| Crystal | System | Theory | Remark | Fermi contact coupling of 73Ge at the atom carrying the most spin, charge state 0 [MHz] |
|---|---|---|---|---|
| Ge dangling bond back-bonded to three Ge atoms near the GeO2/Ge(110) interface | distance from interface 1 into the Ge: 0.9 Å | HSE | one site in one model; this method missed its lab check | -152.5 |